DFT results

formula; symmetry; system; method; remark; result
hydroxylated monoclinic ZrO2(001), with 7.5 bridging OH per nm²; -; reaction O-H* + AlMe2Cl → O-AlMeCl* + CH4 (first ligand exchange), 1.07 nm² cell; r²SCAN+rVV10; -; "net Bader charge of the reacting H atom at the saddle point 0.39 e; net Bader charge of the reacting Al atom at the saddle point 2.46 e; net Bader charge of the reacting C atom at the saddle point -0.60 e"
thermal ALD of Ir on Ir(111) from Ir(Me-amd)(CO)2, then O2, then NH3; -; doses: 10 Pa for 2 s then 100 Pa for 10 s then 100 Pa for 10 s, with 5 s purges, Me-amd: N,N'-dimethylacetamidinate; a mean-field microkinetic model on optB88-vdW//rev-vdW-DF2 (worse than guessing on published processes); "this model missed its lab check; the model has no sink for the precursor's carbon, so any that stays limits growth; no sign that the precursor is stable; near this end, growth that counts as self-limited may still rise with the dose"; ALD process window, max. temperature (50–400 °C scanned) 275 °C
surface reaction CH3C(CH)OH_ads → CH3C(C)OH_ads + H_ads on single-crystal Rh(211); -; -; RPBE//rev-vdW-DF2; -; intrinsic activation energy of the surface step, from the adsorbed reactant 0.58 eV
interstitial O in amorphous In-Ga oxide (In:Ga = 1:2); -; at a site where it rests at charge 0 as a peroxide ion, with O bonded to Ga at 2.00 Å, In at 2.27 Å, and O bonded to Ga at 1.91 Å, Ga at 2.02 Å; HSE; "a learned potential made the glass; not checked against measurements, and a related check on crystals missed; the RPA puts such levels lower in energy; one site in one model"; (2-/0) CTL below the CBM 1.19 eV
WC; P-6m2; free-standing 0.76 nm thick (10-10) film, 6 atomic layers, unlike faces with the top one C-terminated, 300 K, current along [1-210]; r²SCAN; "not checked against measurements; a lower magnetic state may have been missed; magnetic here, unlike the bulk, perhaps spuriously; functionals differ widely on its moments"; "Sharvin conductance per unit width 10.2 G₀/nm; Sharvin conductance per unit area 1.04 ×10¹⁵ S/m²; specific ballistic conductance (G/A) divided by its bulk value 3.94; σ/σ_bulk in the constant relaxation time approximation with τ = τ_bulk 3.91; majority-spin fraction of the ballistic conductance 43 %"
amorphous mixed oxide of indium, gallium and zinc in the atomic proportions 1:4:1; -; Ga atom (bonded to 4 O at 1.79 to 1.89 Å), defect-free quenched configuration #1; r²SCAN; "such values missed their lab check; a learned potential made the glass"; "⁷¹Ga quadrupolar coupling constant C_Q 16.4 MHz; EFG tensor asymmetry 0.61"
CH2NH2* fragmentation step giving CH2* + NH2* on an Mo(111) slab; -; -; optB88-vdW//rev-vdW-DF2; the same calculation in rev-vdW-DF2 missed its lab check; intrinsic activation energy of the surface step, from the adsorbed reactant 0.81 eV
ZrSiO4; I41/amd; vacancy of O next to a vacancy of O, in its lowest form at each charge; HSE; "the supercell may bias an open shell's anisotropy; not checked against measurements"; "CTL (+1/0) referenced to the valence band edge, cell volume changed hydrostatically by -1.5% 3.915 eV; CTL (+1/0) referenced to the valence band edge, cell volume changed hydrostatically by +1.5% 3.971 eV; Fermi level above EV at which the stable charge state changes between +1 and 0, with -2% biaxial strain in the (001) plane 3.877 eV; Fermi level above EV at which the stable charge state changes between +1 and 0, with +2% biaxial strain in the (001) plane 3.997 eV; thermodynamic transition level (+1/0) relative to the valence band maximum, uniaxial stress along [100] giving -1% strain, energetically preferred orientation 3.959 eV; thermodynamic transition level (+1/0) relative to the valence band maximum, uniaxial stress along [100] giving +1% strain, energetically preferred orientation 3.989 eV"
surface reaction Ru(CH2CHCH2)_ads → Ru(CH2CHCH)_ads + H_ads on single-crystal Ru(0001); -; -; rev-vdW-DF2; this method puts whole depositions too far uphill; reaction energy for separately adsorbed reactants and products -0.25 eV
vacancy-compensated Sm-doped ZrO2 in the antipolar Pbca structure, 18.8% Sm on cation sites, 4.69% V_O on O sites; -; zero pressure, one Zr26Sm6O61 SQS; r²SCAN; "not checked against measurements; a more distorted form of the stress-free antipolar phase is lower"; "shortest edge length of the pseudo-cubic unit cell 5.147 Å; intermediate edge length of the pseudocubic cell 5.181 Å; largest pseudocubic lattice parameter 5.302 Å"
amorphous mixed oxide of indium, gallium and zinc in the atomic proportions 1:3:2; -; O atom (bonded to 2 Ga and 1 Zn at 1.83 to 1.96 Å) (the lower in coupling of 2 such), defect-free quenched configuration #7; r²SCAN with semicore states; "such values missed their lab check; a learned potential made the glass"; ¹⁷O C_Q 4.51 MHz
cubic AsGa; -; Na substituting for Ga (Na_Ga), defects of charge -2 at 1 × 10²⁰ cm⁻³, no scattering by free electrons or holes; PBEsol (partly with r²SCAN force constants) + T-matrix and Boltzmann transport; "the same calculation in r2SCAN missed its lab check on dopants that give free carriers; the defect's scattering is probably a little low; rough, as an atom is too loosely held to be harmonic"; "⟨τph-def⁻¹⟩ at 0.5 THz 0.48 ns⁻¹; ⟨τph-def⁻¹⟩ at 1 THz 74 ns⁻¹; ⟨τph-def⁻¹⟩ at 1.5 THz 73 ns⁻¹; ⟨τph-def⁻¹⟩ at 2 THz 85 ns⁻¹; ⟨τph-def⁻¹⟩ at 3 THz 60 ns⁻¹; ⟨τph-def⁻¹⟩ at 4 THz 33 ns⁻¹"
CNH* → CN* + H* on Al/Ni-terminated NiAl(110); -; -; RPBE//rev-vdW-DF2; -; intrinsic activation energy of the surface step, from the adsorbed reactant 0.91 eV
amorphous InGaZnO4 of low density (4.75 g/cm³); -; "Zn atom (neighbours O at 1.85 and 1.96 Å; H at 1.55 Å; nearest metal In at 3.24 Å; 1.55 Å from the defect) at interstitial H (charge -1; as H on metal; nearest metals Zn at 1.6 Å, In at 2.5 Å, Zn at 2.7 Å, Zn at 3.0 Å and In at 3.1 Å)"; HSE06 on r²SCAN geometries; "such values missed their lab check; a learned potential made the glass; usually not the lowest form at this charge; includes a lasting rearrangement of the glass"; "⁶⁷Zn quadrupole coupling C_Q (eQV_zz/h) 54.4 MHz; EFG tensor asymmetry 0.68"
elementary step SiHN(C(CH3)(NCH3))(CH3)* → SiN(C(CH3)(NCH3))(CH3)* + H* on the nickel-terminated (100) surface of δ-Ni2Si (lattice parameters b < a < c); -; -; rev-vdW-DF2; "this method missed its lab check; the surface itself rearranges"; intrinsic activation energy of the surface step, from the adsorbed reactant 0.12 eV
clean Cu(111); -; "reaction HfCp(NMe2)3 → C11H22HfN3* + H* (by C-H scission; HfCp(NMe2)3 = (cyclopentadienyl)tris(dimethylamido)hafnium) at a full inhibitor layer of 1-hexyne (bound by BuCCH → C6H9* + ½ H2; 6.1 per nm²), 1.48 nm² of surface per supercell"; rev-vdW-DF2//r²SCAN+rVV10; "not checked against measurements; a surface atom is drawn up, over an unknown barrier; from a constrained structure, not a true saddle"; "ΔE‡ relative to the separated reactants 4.43 eV; Ea from the adsorbed state 4.86 eV; ETS(inhibited) − ETS(uninhibited), each at its best site 4.77 eV"
gaseous BHCl2; -; 10 Pa mixed with 100 Pa of N2; unimolecular rate theory on r²SCAN-D4//PBE0-D3(BJ); the same calculation in ωB97M-V missed its lab check on main-group rates; "log₁₀ of the overall single-step unimolecular decomposition rate (s⁻¹) at 100 °C -38.6; log₁₀ of the overall single-step unimolecular decomposition rate (s⁻¹) at 200 °C -28.0; log₁₀ of the overall single-step unimolecular decomposition rate (s⁻¹) at 300 °C -21.1; log₁₀ of the overall single-step unimolecular decomposition rate (s⁻¹) at 400 °C -16.3"
amorphous mixed oxide of indium, gallium and zinc in the atomic proportions 5:1:3; -; "O atom (bonded to 2 In and 1 Zn; to 3 In and 1 Zn without the defect; 1.63 Å from the defect) at interstitial H (charge +1; as a hydroxyl; nearest metals Zn at 2.3 Å, In at 2.6 Å, In at 2.7 Å, In at 2.8 Å and In at 2.9 Å)"; LAK on r²SCAN geometries; "such values missed their lab check; a learned potential made the glass; the sign means little, as η is near 1"; ¹⁷O C_Q 2.93 MHz
amorphous mixed oxide of indium, gallium and zinc in the atomic proportions 4:1:1; -; "In atom (bonded to 5 O and 1 H; to 6 O without the defect; 1.84 Å from the defect) at an O vacancy holding one H (charge -1; as H on metal; the missing O was bonded to 1 In and 2 Ga; nearest metals Zn at 1.7 Å, In at 1.8 Å, In at 2.3 Å, In at 2.4 Å and Ga at 3.5 Å)"; HSE06 on r²SCAN geometries; "such values missed their lab check, which had only other elements; a learned potential made the glass; metals trap two of the electrons, and in HSE06 such forms are almost never as stable as charge +1"; indium-115 quadrupolar coupling C_Q -59 MHz
tetragonal O3PbTi; -; Ni substituting for Pb (Ni_Pb); HSE; -; "closest nickel–oxygen distance, charge state -2 1.99 Å; Ni dopant offset from the lattice site at q = -2 1.50 Å"
gas-phase reaction AsEt3 + H2O → AsEt2(OH) + C2H6; -; -; PBE0-D3(BJ); "not checked against measurements; the barrier from the reactants' complex may be much higher"; "Δ‡H (one step, 298 K, from separated reactants) 248.3 kJ/mol; entropy of activation at 298 K and 1 bar (elementary step, from separated reactants) -145 J/(mol K)"
wurtzite Al0.83Sc0.17N with Lu on 2.08% of the cation sites; -; stress-free, one quasi-random Al39Sc8LuN48 cell, lowest unconstrained path found for polarization reversal in 48 formula units; r²SCAN+rVV10; not checked against measurements; energy barrier to polarisation reversal, ΔEb 78.8 meV per formula unit
cubic AlAs; -; interstitial B atom (B_i), chemical potentials referenced to the elemental phases; rev-vdW-DF2 with HSE06 band edges; "a lower state may be missing; not checked against measurements"; "formation energy with the Fermi level at midgap 4.20 eV; stable charge state q at midgap EF 1 e"
gas-phase reaction Si(SiH3)(NMe2)3 → Si(NMe2)3 + SiH3; -; -; a collision-limit estimate on ωB97M(2)//PBE0-D3(BJ); not checked against measurements; "upper limit of log10 k∞ (k∞ in s⁻¹) at 200 °C -17.1; upper limit of log10 k∞ (k∞ in s⁻¹) at 300 °C -10.9; upper limit of log10 k∞ (k∞ in s⁻¹) at 400 °C -6.5"
trivalent silicon defect bonded to three carbon atoms near the interface of SiO2 on the polar faces of 4H-SiC; -; 0.8 Å into the 4H-SiC from interface 1, the Si face, (0001), of 4H-SiC against SiO2, total charge 0, reaction: Si-H → H in one of that atom's back bonds; r²SCAN; "one path at one site in one model; only H's modes are counted; the same calculation in HSE06 missed its lab check"; "ZPE(TS) − ZPE(initial state), H isotope -0.069 eV; ZPE correction to Ea,fwd with D in place of H -0.049 eV; ZPE correction to the reverse activation energy (H) -0.081 eV; ΔZPE of the reverse barrier with deuterium -0.057 eV; zero-point energy contribution to ΔE of reaction, with hydrogen 0.011 eV; zero-point energy correction to the reaction energy, with deuterium 0.008 eV"
gas-phase ion-pair process e⁻ + CuF(NH2) → CuF⁺ + NH2⁻ + e⁻; -; -; CCSD(T)//ωB97X-D3(BJ); not checked against measurements; thermochemical onset at 0 K 12.38 eV
H/Si(100)-(2×1) with H-Si-Si-H dimers; -; "etch step (*Si)2(*SiH)SiH + HCl(g) → (*Si)2SiHCl + *SiH2 (HCl breaking the Si-Si dimer bond; doped with P; P in place of a subsurface Si, two bonds from the site), simulation box with 1.18 nm² in-plane area"; RPBE//r²SCAN+rVV10; "not checked against measurements; a state is metallic, and so sensitive to the k-mesh"; adsorption energy of the pre-reaction complex (negative if exothermic) 0.08 eV
zinc-blende Si0.5Ge0.5; F-43m, cubic; N substituting for Si (N_Si), ordered compound, not a random alloy, M_tot(q = 0) = 1 μB, M_tot(q = -1) = 0 μB, q = -1 in a local, not global, energy minimum; HISS + one-dimensional multiphonon theory with HSE06 coupling; "the same atoms are lower as another defect; other routes probably dominate; such values missed their lab check badly, and real capture can be far faster"; electron trapping cross-section at room temperature, direct multiphonon mechanism, trap charge 0 before capture 2.1e-16 cm²
gaseous MoCl(CO); -; name: carbonylchloromolybdenum; CCSD(T)//ωB97X-D3(BJ); not checked against measurements; "IP_vert 8.52 eV; adiabatic ionisation potential (AIP) 8.05 eV; vertical electron affinity (VEA) 1.13 eV; adiabatic electron affinity (AEA) 1.47 eV; anion vertical detachment energy 1.79 eV"
Al4Ca; I4/mmm, tetragonal; randomly distributed substitutional Al on Ca sites, 30% of Ca sites, equivalent to 6.0 per 100 total lattice sites, no thermal vibrations, isotropic average; PBEsol + Kubo-Greenwood; "not checked against measurements; the lattice partly rebuilt itself on relaxing; a cell changed shape, which a film might not allow"; "residual (zero-temperature) resistivity 59.5 micro-ohm cm; ρ_res/c (c = defect concentration) 9.9 μΩ cm per % of sites"
isolated Cu atom adsorbed at the B-type ledge of Co(0001) (triangular microfacet geometry); -; -; transition-state theory on RPBE; the same calculation in r2SCAN+rVV10 missed its lab check on barriers; "interlayer mass-transport rate per path, hopping mechanism, downward, at 25 °C 41000 s⁻¹; interlayer mass-transport rate per path, hopping mechanism, downward, at 100 °C 1.4e+06 s⁻¹; interlayer mass-transport rate per path, hopping mechanism, downward, at 250 °C 7.5e+07 s⁻¹; interlayer mass-transport rate per path, hopping mechanism, downward, at 400 °C 6.9e+08 s⁻¹"
W_In-H complex near the a-Al2O3/a-In3GaZn2O8 interface; -; a-In3GaZn2O8 side of interface 1, d = 2.5 Å; r²SCAN; "one site in one model; includes a wider rearrangement of the stack; its depth differs with its charge; not checked against measurements"; "Eb(H) at EF = EV of a-In3GaZn2O8 (vs. free H atom, Eb > 0 means bound) 5.24 eV; detachment energy of hydrogen as a free atom when the Fermi level lies at midgap of amorphous In3GaZn2O8 4.65 eV; binding energy of H relative to a free H atom (positive if bound), Fermi level at the CBM of amorphous In3GaZn2O8 4.06 eV"